Computed values

Formula; Case; Functional; Remark; Electron energy at the peak of the ionization cross section [eV]
gaseous Sn(OEt); name: ethoxotin; binary-encounter-Bethe (BEB) theory on G0W0 levels//ωB97X-D3(BJ); not checked against measurements; 66
gaseous B(NH2)(NHtBu)2; name: aminobis(tert-butylamino)borane; binary-encounter-Bethe (BEB) theory on Hartree-Fock orbitals with an ωB97M-V threshold; not checked against measurements; 77
gaseous AlMe2(OMe); name: methoxodimethylaluminium; binary-encounter-Bethe (BEB) theory on G0W0 levels//ωB97X-D3(BJ); not checked against measurements; 72
gaseous GeF4(PH3); name: tetrafluoro(phosphine)germanium; binary-encounter-Bethe (BEB) theory on G0W0 levels//ωB97X-D3(BJ); not checked against measurements; 97